Computed values

[vdW-DF-cx] MgSn5O6 (P4mm), -1.5% biaxial strain in the (001) plane (remark: doubtful: the gap is so narrow that the bands may be inverted): electron effective mass = 0.37 electron masses
[DFT (PBEsol)] Li2CdSiSe4 (I-4), +2.4% biaxial strain in the (001) plane: electron effective mass = 0.25 electron masses
[DFT (r2SCAN)] ordered WS₀.₅Se₁.₅ (Pmn2₁, no. 31), ε_biax = -2.25% in the (001) plane, all other strains zero (remark: doubtful): electron effective mass = 0.40 electron masses
[rVV10] Sn5Ge3O8 (Cm): electron effective mass = 0.43 electron masses
[DFT (PBE)] CaPbS2 (P4/mmm): electron effective mass = 0.16 electron masses
[SCAN] InGa₃Al₂P₆ (P3m1, no. 156): electron effective mass = 0.40 electron masses
[DFT (PBE)] MgCdZn2S4 (Amm2): electron effective mass = 0.21 electron masses
[DFT (r2SCAN)] GaAl₂BAs₄ (Pmm2, no. 25): electron effective mass = 0.37 electron masses